Computed values

O interstitial in an amorphous In-Zn mixed oxide (In:Zn = 1:2 by moles of metal), at a site where it rests at charge 0 as a peroxide ion, with O bonded to Zn at 2.00 Å, Zn at 2.07 Å, In at 2.24 Å, and O bonded to In at 2.19 Å, In at 2.51 Å by DD-PBE0 (remark: a learned potential made the glass; not checked against measurements, and a related check on crystals missed; a single hole may be bound too weakly; one site in one model; a lower form of another sort isn't counted) → (0/−) level's depth below the conduction band minimum 0.31 eV, (−/2−) level's depth below the conduction band minimum 1.79 eV, (0/−) level relative to the valence band maximum 2.51 eV, (−/2−) level relative to the valence band maximum 1.03 eV